Calculated properties

With ωB97M-V/SMD//B3LYP-D4, we obtain for the aqueous cleavage of the Si-Si bond of SiH(OH)-SiH2 in the ring SiH(OH)(SiH2)3 (a cluster model of amorphous silicon) by HF2⁻ (3 additional explicit H₂O, etchant at 1 mol L⁻¹, associative reaction path) (remark: this method missed its lab check) a Gibbs free energy of the product complex relative to the separated reactants at 25 °C of -150.9 kJ/mol.
Calculations on the wet-etch step in which aqueous HF$_{2}$⁻ breaks the Si-Ge bond of the SiGe cluster model SiH$_{2}$F-GeH$_{3}$ (3 additional explicit H₂O, etchant at 1 mol L⁻¹, associative reaction path) with DLPNO-CCSD(T)/CBS//B3LYP-D4 plus ωB97M-V/SMD solvation (remark: this method missed its lab check) yield a Gibbs free energy of the product complex relative to the separated reactants at 25 °C of -105.9 kJ/mol.
Calculations on Si–N bond cleavage by HF at Si(NH$_{2}$)$_{2}$-NH in the Si(NH$_{2}$)$_{2}$NH(SiH$_{2}$NH) ring (silicon nitride cluster model) in aqueous solution (3 additional explicit H₂O, etchant at 1 mol L⁻¹, associative reaction path) with r2SCAN-D4/SMD//B3LYP-D4 (remark: this method missed its lab check) yield a Gibbs free energy of the product complex relative to the separated reactants at 25 °C of -151.7 kJ/mol.
Calculations on the NH$_{3}$-assisted hydrolysis of the Si–F bond in Si(OH)$_{3}$-F in aqueous solution (3 additional explicit H₂O, etchant at 1 mol L⁻¹, associative reaction path) with LC-ωPBE-D3(BJ)/SMD//B3LYP-D4 (remark: this method missed its lab check) yield a Gibbs free energy of the product complex relative to the separated reactants at 25 °C of -4.3 kJ/mol.
Calculations on the aqueous cleavage of the Si-O bond of SiF2-O in the ring SiF2O(SiH2O)3 (a cluster model of SiO2) by water (in neat water with 3 additional explicit waters, associative route) with ωB97M-V/SMD//B3LYP-D4 (remark: this method missed its lab check) yield a Gibbs free energy of the product complex relative to the separated reactants at 25 °C of 23.9 kJ/mol.
With PBE0-D3(BJ)/SMD//B3LYP-D4, we obtain for aqueous hydrolysis of the silicon–nitrogen bond by H2O in silicon nitride modeled as the Si(NH$_{2}$)$_{3}$-NHSi(NH$_{2}$)$_{3}$ cluster (in neat water with 3 additional explicit waters, associative route) (remark: this method missed its lab check) a Gibbs free energy of the product complex relative to the separated reactants at 25 °C of -52.5 kJ/mol.
Calculations on the aqueous cleavage of the In-O bond of In(OH)2(H2O)-OSn(OH)3 (a cluster model of an oxide of In, Ga, Zn or Sn, such as IGZO or ITO) by H2O2 (keeping its O-O bond) (3 additional explicit waters, etchant concentration 1 mol/L, via initial coordination of the entering group to the metal) with ωB97M-V/SMD//B3LYP-D4 (remark: this method missed its lab check; includes the metal's uptake of water; the metal may hold too few waters; forms with a further bridge, which can be much lower, were left out) yield a Gibbs free energy of the product complex relative to the separated reactants at 25 °C of -45.6 kJ/mol.
With ωB97M-V/C-PCM//B3LYP-D4, we obtain for the wet-etch step in which aqueous NH$_{2}$O⁻ breaks the Si-O bond of the SiO$_{2}$ cluster model SiF$_{3}$-OSi(OH)$_{3}$ (3 additional explicit H₂O, etchant at 1 mol L⁻¹, associative reaction path) (remark: this method missed its lab check) a Gibbs free energy of the product complex relative to the separated reactants at 25 °C of -89.3 kJ/mol.
Calculations on Si(CH$_{3}$)$_{2}$(NH$_{2}$)–NHSiH$_{3}$ + H2O (aqueous Si–N cleavage assisted by H$_{3}$PO$_{4}$, SiCN cluster model) (3 additional explicit H₂O, etchant at 1 mol L⁻¹, associative reaction path) with r2SCAN-D4/SMD//B3LYP-D4 (remark: this method missed its lab check) yield a Gibbs free energy of the product complex relative to the separated reactants at 25 °C of -49.7 kJ/mol.
Calculations on the Si(NH$_{2}$)$_{2}$(OH)-NHSiH$_{3}$ + N(CH$_{3}$)$_{4}$⁺/OH⁻ reaction in water (Si–N cleavage, silicon nitride cluster model) (with 3 extra water molecules treated explicitly, 1 mol L⁻¹ preassembled etchant, via an associative pathway) with ωB97M-V/C-PCM//B3LYP-D4 (remark: this method missed its lab check) yield a Gibbs free energy of the product complex relative to the separated reactants at 25 °C of -35.7 kJ/mol.
Calculations on the aqueous cleavage of the Mo-O bond of MoO2(OH)-OMoO2OH (a cluster model of MoO3) by HCl (3 further explicit waters, etchant at 1 mol/L, its parts already together, a path on which the metal first binds the new group) with ωB97M-V/C-PCM//B3LYP-D4 (remark: this method missed its lab check; includes the metal's uptake of water; the metal may hold too few waters; forms with a further bridge, which can be much lower, were left out) yield a Gibbs free energy of the product complex relative to the separated reactants at 25 °C of -0.2 kJ/mol.
With DLPNO-CCSD(T)/CBS//B3LYP-D4 plus ωB97M-V/SMD solvation, we obtain for the aqueous cleavage of the Ge-Si bond of Ge(SiH3)(OH)2-SiH3 (a cluster model of SiGe) by F⁻ (no further explicit waters, etchant at 1 mol/L, associative path) (remark: this method missed its lab check; with so few waters the separated reactants lie too high, so the etchant seems too reactive) a Gibbs free energy of the product complex relative to the separated reactants at 25 °C of -38.9 kJ/mol.
Calculations on Y–O bond cleavage in Y(OH)F(H$_{2}$O)-OY(OH)$_{2}$(H$_{2}$O) (a cluster model of Y$_{2}$O$_{3}$) by H$_{3}$PO$_{4}$ in aqueous solution (3 additional explicit waters, etchant concentration 1 mol/L, via initial coordination of the entering group to the metal) with PBE0-D3(BJ)/SMD//B3LYP-D4 (remark: this method missed its lab check; includes the metal's uptake of water; the metal may hold too few waters; forms with a further bridge, which can be much lower, were left out) yield a Gibbs free energy of the product complex relative to the separated reactants at 25 °C of -132.5 kJ/mol.
With r2SCAN-D4/SMD//B3LYP-D4, we obtain for the aqueous oxidation of the Si-H bond of Si(SiH3)(NH2)(OH)-H (a cluster model of silicon with nitrogen) by H2O2 (3 additional explicit water molecules, 1 M etchant, stepwise oxidation) (remark: this method missed its lab check) a Gibbs free energy of the product complex relative to the separated reactants at 25 °C of -435.4 kJ/mol.
With LC-ωPBE-D3(BJ)/SMD//B3LYP-D4, we obtain for the aqueous cleavage of the Si-Si bond of SiH2(SiH3)-SiH3 (a cluster model of silicon) by HF2⁻ (3 further explicit waters, etchant at 1 mol/L, associative path) (remark: this method missed its lab check) a Gibbs free energy of the product complex relative to the separated reactants at 25 °C of -45.9 kJ/mol.
With r2SCAN-D4/SMD//B3LYP-D4, we obtain for acid hydrolysis of the Si–O bond in the SiO$_{2}$ cluster model Si(OH)$_{3}$-OSi(OH)$_{3}$ by aqueous H$_{3}$O⁺ (4 additional explicit H₂O, etchant at 1 mol L⁻¹, associative reaction path) (remark: this method missed its lab check; probably too high, as the hydronium must stay beside the bond) a Gibbs free energy of the product complex relative to the separated reactants at 25 °C of 27.2 kJ/mol.
With r2SCAN-D4/SMD//B3LYP-D4, we obtain for dimer opening by HF$_{2}$⁻ in water at the Si-Si bond of SiF-Si (silicon cluster model: Si9 cage from Si(100), H-terminated) (3 additional explicit H₂O, etchant at 1 mol L⁻¹, associative reaction path) (remark: this method missed its lab check) a Gibbs free energy of the product complex relative to the separated reactants at 25 °C of -97.5 kJ/mol.
Calculations on Si-Si bond cleavage in Si(OH)$_{3}$-SiH$_{3}$ (a cluster model of silicon) by NH$_{3}$ in aqueous solution (3 additional explicit H₂O, etchant at 1 mol L⁻¹, associative reaction path) with ωB97M-V/C-PCM//B3LYP-D4 (remark: this method missed its lab check) yield a Gibbs free energy of the product complex relative to the separated reactants at 25 °C of -67.0 kJ/mol.
Calculations on the aqueous Si etch reaction in which water assisted by the F⁻ ion splits the Si-Si bond of the model cluster Si(OH)$_{3}$-SiH$_{3}$ (3 additional explicit H₂O, etchant at 1 mol L⁻¹, associative reaction path) with DLPNO-CCSD(T)/CBS//B3LYP-D4 plus ωB97M-V/SMD solvation (remark: this method missed its lab check) yield a Gibbs free energy of the product complex relative to the separated reactants at 25 °C of -98.4 kJ/mol.
Calculations on the wet-etch reaction in which aqueous HF$_{2}$⁻ breaks the Ge-Ge bond of germanium modeled as a Ge(OH)$_{3}$-GeH$_{3}$ cluster (3 additional explicit H₂O, etchant at 1 mol L⁻¹, associative reaction path) with ωB97M-V/C-PCM//B3LYP-D4 (remark: this method missed its lab check) yield a Gibbs free energy of the product complex relative to the separated reactants at 25 °C of -19.9 kJ/mol.
With ωB97M-V/SMD//B3LYP-D4, we obtain for the aqueous cleavage of the Si-F bond of Si(OH)2F-F by acid hydrolysis with H3O⁺ (3 further explicit waters, etchant at 1 mol/L, associative path) (remark: this method missed its lab check; probably too high, as the hydronium must stay beside the bond) a Gibbs free energy of the product complex relative to the separated reactants at 25 °C of 62.5 kJ/mol.
With PBE0-D3(BJ)/SMD//B3LYP-D4, we obtain for Si-Si bond cleavage in Si(OH)F$_{2}$-SiH$_{3}$ (a cluster model of silicon) by HF in aqueous solution (3 additional explicit H₂O, etchant at 1 mol L⁻¹, associative reaction path) (remark: this method missed its lab check) a Gibbs free energy of the product complex relative to the separated reactants at 25 °C of -72.6 kJ/mol.
Calculations on the aqueous cleavage of the In-O bond of [In(OH)3-OSi(OH)3]⁻ (a cluster model of a silicate of In) by H2O2 (keeping its O-O bond) (3 additional explicit waters, etchant concentration 1 mol/L, via initial coordination of the entering group to the metal) with PBE0-D3(BJ)/SMD//B3LYP-D4 (remark: this method missed its lab check; includes the metal's uptake of water; the metal may hold too few waters; forms with a further bridge, which can be much lower, were left out) yield a Gibbs free energy of the product complex relative to the separated reactants at 25 °C of 3.7 kJ/mol.
Calculations on the aqueous oxidation of the Si-Si bond of SiF-Si across the dimer of a nine-atom cage cut from Si(100) and capped with H (a cluster model of silicon) by HO2⁻ (3 additional explicit water molecules, 1 M etchant, stepwise oxidation) with ωB97M-V/SMD//B3LYP-D4 (remark: this method missed its lab check) yield a Gibbs free energy of the product complex relative to the separated reactants at 25 °C of -527.9 kJ/mol.
Calculations on the cleavage of the Si–Si bond in the Si cluster model SiH$_{2}$(OH)-Si(SiH$_{3}$)$_{3}$ by aqueous F⁻ (3 additional explicit H₂O, etchant at 1 mol L⁻¹, associative reaction path) with PBE0-D3(BJ)/SMD//B3LYP-D4 (remark: this method missed its lab check) yield a Gibbs free energy of the product complex relative to the separated reactants at 25 °C of -33.6 kJ/mol.
Calculations on the aqueous cleavage of the Si-O bond of Si(OPO(OH)2)(OSiH3)2-OSiH3 (a cluster model of SiO2) by HF (3 additional explicit H₂O, etchant at 1 mol L⁻¹, associative reaction path) with r2SCAN-D4/SMD//B3LYP-D4 (remark: this method missed its lab check) yield a Gibbs free energy of the product complex relative to the separated reactants at 25 °C of -20.7 kJ/mol.
With LC-ωPBE-D3(BJ)/SMD//B3LYP-D4, we obtain for aqueous Si-Si bond oxidation by H$_{2}$O$_{2}$ with added HCl in the Si(OH)$_{3}$-SiH$_{3}$ cluster used to model silicon (multi-step oxidation pathway, 3 extra explicit waters, 1 mol L⁻¹ pre-associated etchant) (remark: this method missed its lab check) a Gibbs free energy of the product complex relative to the separated reactants at 25 °C of -530.6 kJ/mol.
Calculations on the SiF$_{3}$-N(SiH$_{3}$)$_{2}$ + H$_{3}$PO$_{4}$ reaction in water (Si–N bond breaking, silicon nitride cluster model) (3 additional explicit H₂O, etchant at 1 mol L⁻¹, associative reaction path) with ωB97M-V/C-PCM//B3LYP-D4 (remark: this method missed its lab check) yield a Gibbs free energy of the product complex relative to the separated reactants at 25 °C of -10.6 kJ/mol.
With PBE0-D3(BJ)/SMD//B3LYP-D4, we obtain for the HF$_{2}$⁻-induced splitting of the Si–N bond of the water-solvated silicon nitride cluster Si(NH$_{2}$)$_{2}$F-NHSiH$_{3}$ (4 additional explicit H₂O, etchant at 1 mol L⁻¹, associative reaction path) (remark: this method missed its lab check) a Gibbs free energy of the product complex relative to the separated reactants at 25 °C of -52.8 kJ/mol.
Calculations on the aqueous cleavage of the Si-N bond of Si(NH2)3-NH2 (a cluster model of silicon nitride) by HO2⁻ (keeping its O-O bond) (3 additional explicit H₂O, etchant at 1 mol L⁻¹, associative reaction path) with DLPNO-CCSD(T)/CBS//B3LYP-D4 plus ωB97M-V/SMD solvation (remark: this method missed its lab check) yield a Gibbs free energy of the product complex relative to the separated reactants at 25 °C of -31.2 kJ/mol.
With r2SCAN-D4/SMD//B3LYP-D4, we obtain for the aqueous cleavage of the Hf-O bond of HfF3-OSi(OH)3 (a cluster model of a silicate of Hf) by HF2⁻ (3 further explicit waters, etchant at 1 mol/L, a path on which the metal first binds the new group) (remark: this method missed its lab check; includes the metal's uptake of water; the metal may hold too few waters; forms with a further bridge, which can be much lower, were left out) a Gibbs free energy of the product complex relative to the separated reactants at 25 °C of -145.2 kJ/mol.
With ωB97M-V/C-PCM//B3LYP-D4, we obtain for the wet-etch step in which aqueous OH⁻ breaks the Si-Ge bond of the SiGe cluster model SiH$_{2}$(OH)-Ge(GeH$_{3}$)$_{3}$ (3 additional explicit H₂O, etchant at 1 mol L⁻¹, associative reaction path) (remark: this method missed its lab check) a Gibbs free energy of the product complex relative to the separated reactants at 25 °C of -72.8 kJ/mol.